First-principles data

Q: What does DFT (PBEsol) give for the (110) surface of L10 FePt [P4/mmm] (5.7 Å film)?
A: The net magnetic moment μ is 1.77 μB per atom.

Task: estimate the DFT (PBEsol) result for NiFeB2 [Amm2, no. 38].
Answer: net magnetic moment μ 0.23 μB per atom

Task: estimate the DFT (PBE) result for MnFeAlGaF10 [Cm].
Answer: net magnetic moment μ 0.64 μB per atom

Q: What does AM05 give for the Co3Fe(001) surface [C2/c, no. 15] (film thickness 4.0 Å)?
A: The net magnetic moment μ is 1.86 μB per atom.